silicon-I, substitutional Te dopant (TeSi), charge +1, spin 1/2, about Td symmetry, nucleus: Si with 4 Si at 2.35 to 2.36 Å, 3.87 Å from the atom with the most spin, mean of 12 alike by DD-PBE0 on HSE06 geometries (remark: probably depends on the cell's size; sensitive to the k-mesh) -> local spin population from Voronoi analysis 0.008 electrons
4H-silicon carbide, substitutional F impurity at the C site (FC), 4H polytype, charge 0, spin 1/2, on the quasi-cubic site of C, about Cs symmetry, nucleus: Si with 3 C at 1.83 to 1.85 Å, with the most spin by HSE -> local spin population from Voronoi analysis 0.368 electrons, spin-up minus spin-down s occupation in the atom's PAW sphere 0.015 electrons, atomic p spin population ρ_p (PAW sphere) 0.160 electrons, d contribution to the site's PAW-sphere spin magnetisation 0.010 electrons
m-hafnia, Ti-H pair (Ti_Hf–H_i), charge 0, spin 1/2, about C1 symmetry, nucleus: Ti with 7 O at 2.08 to 2.20 Å and 1 H at 2.20 Å, part of the defect and with the most spin by HSE -> local spin population from Voronoi analysis 0.900 electrons, spin-up minus spin-down s occupation in the atom's PAW sphere 0.005 electrons, atomic p spin population ρ_p (PAW sphere) 0.007 electrons, d contribution to the site's PAW-sphere spin magnetisation 0.870 electrons